First-principles data

low-density non-crystalline InGaZnO<sub>4</sub> (mass density 4.75 g/cm³), O atom (bonded to 1 In, 1 Ga and 1 Zn; 3.02 Å from the defect) at an O vacancy (charge +2; the missing O was bonded to 1 In and 2 Ga; nearest metals In at 2.5 Å, Ga at 2.6 Å, Ga at 2.8 Å, Zn at 3.3 Å and Zn at 3.3 Å)
functional: LAK on r²SCAN geometries
remark: such values missed their lab check; a learned potential made the glass
electric quadrupole coupling constant C_Q of the O-17 nucleus: 4.60 MHz